Compound & Symmetry & System & Theory & Remark & Result \\
\hline
a free-standing (001) film of 3 cation layers cut from monoclinic (P21/c) ZrO2 & - & bare & r2SCAN+rVV10 & not checked against measurements; it may have no barrier to the lower form; only metastable & mean bond length of O bound to 2 cations (at the face with the lower vacuum level) 1.99 Å; mean Bader charge of O bound to 2 cations (at the face with the lower vacuum level) -1.23 e; mean bond length of O bound to 3 cations (at the face with the lower vacuum level) 2.15 Å; mean Bader charge of O bound to 3 cations (at the face with the lower vacuum level) -1.35 e; mean bond length of O bound to 4 cations (at the face with the lower vacuum level) 2.23 Å; mean Bader charge of O bound to 4 cations (at the face with the lower vacuum level) -1.37 e \\
amorphous Ga-Zn oxide (Ga:Zn = 1:1) & - & Zn atom (bonded to 4 O; 3.46 Å from the defect) at an O vacancy holding one H (charge -1; as H on metal; the missing O was bonded to 2 Ga and 1 Zn; nearest metals Ga at 1.9 Å, Zn at 1.9 Å, Ga at 2.4 Å, Zn at 3.2 Å and Ga at 3.3 Å) & r²SCAN & such values missed their lab check; a learned potential made the glass; metals trap two of the electrons, and in HSE06 such forms are almost never as stable as charge +1 & quadrupole coupling C_Q of ⁶⁷Zn -13.9 MHz; field-gradient asymmetry η 0.70 \\
silicon dangling bond backed by one germanium, one oxygen and one silicon atom near the interface of HfO2/SiO2 on Si0.75Ge0.25(001) strained to the silicon lattice & - & 0.6 Å into the Si0.75Ge0.25 from interface 1, the upper (001) face of Si0.75Ge0.25 against SiO2, total charge 0, reaction: Si• + HF → Si-F + H & r²SCAN & one path at one site in one model; the released atom ends up bonded, not free; not checked against measurements & reverse barrier 1.86 eV \\
MoF4* → MoF3* + F* on the Si-terminated (10-11) surface of hexagonal MoSi2 & - & - & rev-vdW-DF2 & this method puts whole depositions too far uphill; the surface itself rearranges; a bond is so stretched that an adsorbate may be little more than its pieces & reaction energy (each species adsorbed separately) -1.25 eV \\
substitutional Cl at the O site in amorphous Ga2O3 & - & charge +1, as a chloride ion, with Cl bonded to Ga at 2.30 Å, Ga at 2.31 Å & r²SCAN & a learned potential made the glass & highest harmonic wavenumber of the defect's atoms, with the host held 336 cm-1; Bader charge of that Cl -0.64 e \\
gas-phase reaction Si(NHEt)(NMe2)3 → Si(NMe2)3 + NHEt & - & - & a collision-limit estimate on PBE0-D3(BJ) & not checked against measurements & log10 of an upper bound on the high-pressure rate constant in s⁻¹ (200 °C) -25.0; log10 of an upper bound on the high-pressure rate constant in s⁻¹ (300 °C) -17.0; log10 of an upper bound on the high-pressure rate constant in s⁻¹ (400 °C) -11.4 \\
zinc telluride (ZnTe) & No. 216 & coherent twin boundary on (111), rotation twin, 3% tensile strain normal to the plane, including the work done against that constant stress, repeat distance 36 Å & r²SCAN & not checked against measurements & calculated band gap without the fault 1.575 eV \\
clean Cu(111) & - & C atom (bonded to 3 F, and to Cu of the surface) of intact adsorbed CF3, at a coverage of 1.14/nm² & RPBE ΔSCF on r2SCAN+rVV10 geometries & not checked against measurements & core-level C 1s binding-energy shift (relative to C bonded to 4 H in gaseous CH4, after adding the adsorbate-free surface's work function) 2.70 eV \\
PtSi(011) slab with one Cl atom substituted at the Pt site 4.0 Å below its Si-terminated surface & - & chlorine atom shifts off its nominal site on relaxing, crystal axes b < a < c & BEEF-vdW on rescaled rev-vdW-DF2 geometries & the same calculation in rev-vdW-DF2 missed its lab check on pure metals; metastable, as a structure with a displaced host atom lies lower & substitution energy (Cl taken from gaseous HCl minus ½ H2, Pt returned to solid Pt) 4.59 eV \\
the reaction MoF5(g) + 5/8 Si2H6(g) → Mo(s) + 5/4 SiF4(g) + 15/8 H2(g) & - & - & CCSD(T) with measured sublimation enthalpies & - & reaction enthalpy at 298 K -8.06 eV \\
gaseous sulfur dioxide (SO2) & - & S atom (bonded to 2 O), free molecule & RPBE ΔSCF on r2SCAN+rVV10 geometries & - & core-level S 2p3/2 binding energy (from the vacuum level, calibrated to one measured line) 174.44 eV; core-level S 2p3/2 binding-energy shift (relative to S bonded to 2 H in gaseous H2S) 4.24 eV \\
the gas-phase dissociative ionization e⁻ + Rh(acac)(C2H4) → Rh(C2H4)⁺ + acac + 2 e⁻ & - & acac: acetylacetonato & r2SCAN-D4//ωB97X-D3(BJ) & not checked against measurements & thermochemical threshold energy at 0 K 10.79 eV \\
gas-phase reaction AuMe3(py) → AuMe3 + pyridine & - & py: pyridine & CCSD(T)//PBE0-D3(BJ) & - & bond dissociation enthalpy at 298 K 125.8 kJ/mol \\
clean (110) surface of AlAs & - & reaction Bi (adatom) + As (top layer) → Bi (top layer) + As (adatom) (an adatom's exchange into the top layer), 1.36 nm² slab cell & rev-vdW-DF2//r2SCAN+rVV10 & not checked against measurements; a lower path may exist & activation barrier 1.56 eV; reverse barrier 0.68 eV \\
adsorbed CH3OH on Ru(10-11) & - & - & optB88-vdW//rev-vdW-DF2 & the same calculation in rev-vdW-DF2 missed its lab check & adsorption energy (negative if bound) -0.85 eV; formation energy (against CH4(g), H2O(g) and H2(g)) 0.30 eV \\
amorphous indium zinc oxide with an atomic In:Zn ratio of 1:2 & - & O atom (bonded to 2 In and 2 Zn; 3.23 Å from the defect) at an O vacancy (charge 0; the missing O was bonded to 4 In; nearest metals In at 1.7 Å, In at 1.8 Å, In at 2.5 Å, Zn at 2.9 Å and In at 2.9 Å) & r²SCAN & not checked against measurements; a learned potential made the glass; includes a lasting rearrangement of the glass; with the core hole its sign may differ & initial-state O 1s binding-energy shift (relative to its element's mean in the defect-free film) 0.40 eV; initial-state O 1s binding-energy shift (relative to the same atom without the defect) 0.17 eV \\